| Compound | Space group | Case | Method | 50% thermal conductivity accumulation frequency at 100 nm grain size [cm-1] | 90% thermal conductivity accumulation frequency at 100 nm grain size [cm-1] |
|---|---|---|---|---|---|
| La2O2Te (lanthanum oxytelluride) | P63/mmc | at 300 K | r2SCAN | 74 | 122 |
| MgGaRhO4 | Imma | at 300 K | r2SCAN | 129 | 275 |
| VO2 (vanadium(IV) oxide) | C2/c | at 600 K | r2SCAN+U | 112 | 310 |
| Rb2NaRhF6 | Fm-3m | at 300 K | r2SCAN | 56 | 114 |